Calculations on RuFe3V4 in P4/mmm with r2SCAN+SOC yield a Ru orbital magnetic moment (spin quantization axis along c) of 0.018 μB and a m_orb(Ru) for M ∥ a of 0.018 μB.
With r2SCAN+SOC, we obtain for CrCo2Ge in P4/mmm a Co orbital magnetic moment (spin quantization axis along c) of 0.019 μB.
With r2SCAN+SOC, we obtain for C16H12I2MnN8 in C2/c an orbital moment μL of Mn for spins parallel to [1 0 0.49] of 0.018 μB, an orbital moment μL of I for spins parallel to [1 0 0.49] of 0.003 μB, an orbital moment μL of Mn for b-axis magnetisation of 0.010 μB and an orbital moment μL of I for b-axis magnetisation of 0.003 μB.
With r2SCAN+SOC, we obtain for GaFe6Ge in P-6m2 a Ga orbital magnetic moment (spin quantization axis along c) of -0.002 μB and a m_orb(Ga) for M ∥ a of -0.002 μB.
With r2SCAN+SOC, we obtain for Ca3Mn2O7 in I4/mmm a Mn orbital magnetic moment (spin quantization axis along c) of -0.016 μB and a Mn orbital moment for magnetization along [110] of -0.014 μB.
Calculations on CoNi2Se4 in Cm with r2SCAN+SOC yield an orbital moment μL of Co for spins parallel to [1 0 0.98] of 0.005 μB and a Co orbital magnetic moment (spin quantization axis along c) of 0.002 μB.
With r2SCAN+SOC, we obtain for MnNi2Pt8 in C2/m an orbital moment μL of Mn for spins parallel to [−0.24 0 1] of 0.032 μB, an orbital moment μL of Ni for spins parallel to [−0.24 0 1] of 0.025 μB, an orbital moment μL of Mn for b-axis magnetisation of 0.035 μB and an orbital moment μL of Ni for b-axis magnetisation of 0.018 μB.
Calculations on InFeY2 in P4/mmm with r2SCAN+SOC yield an Y orbital magnetic moment (spin quantization axis along c) of -0.009 μB and a m_orb(Y) for M ∥ a of -0.004 μB.
With r2SCAN+SOC, we obtain for MnMgBaTe3 in Cmcm an orbital moment μL of Mn for spins parallel to [1 −0.01 0] of 0.036 μB and an orbital moment μL of Mn for spins parallel to [0.11 1 0] of 0.034 μB.
Calculations on ordered Fe2CoSn0.5Si0.5 in P-4m2 with r2SCAN+SOC yield a Sn orbital magnetic moment (spin quantization axis along c) of 0.003 μB, a Si orbital magnetic moment (spin quantization axis along c) of -0.003 μB, a m_orb(Sn) for M ∥ a of 0.003 μB and a m_orb(Si) for M ∥ a of -0.003 μB.
With r2SCAN+SOC, we obtain for AgFeC2O6 in R-3 an orbital moment μL of Fe for b-axis magnetisation of 0.019 μB and an orbital moment μL of Fe for spins parallel to [0.82 0.42 1] of 0.019 μB.
Calculations on TaNb2VSe8 in R3m with r2SCAN+SOC yield a m_orb(Ta) for M ∥ a of -0.012 μB.
With r2SCAN+SOC, we obtain for CuPt4NiFe2 in P4mm a Cu orbital magnetic moment (spin quantization axis along c) of -0.001 μB, a Ni orbital moment for magnetization along [110] of 0.043 μB and a Cu orbital moment for magnetization along [110] of -0.011 μB.
With r2SCAN+SOC, we obtain for BiPtNi in P-3m1 a Bi orbital magnetic moment (spin quantization axis along c) of 0.000 μB, a m_orb(Ni) for M ∥ a of 0.022 μB and a m_orb(Bi) for M ∥ a of 0.002 μB.
Calculations on RuMnNb6 in I4/mmm with r2SCAN+SOC yield a Mn orbital magnetic moment (spin quantization axis along c) of 0.008 μB and a m_orb(Mn) for M ∥ a of 0.007 μB.
Calculations on GaRhNiV in I-4m2 with r2SCAN+SOC yield a V orbital magnetic moment (spin quantization axis along c) of 0.007 μB, a Ni orbital magnetic moment (spin quantization axis along c) of 0.022 μB and a m_orb(Ni) for M ∥ a of 0.014 μB.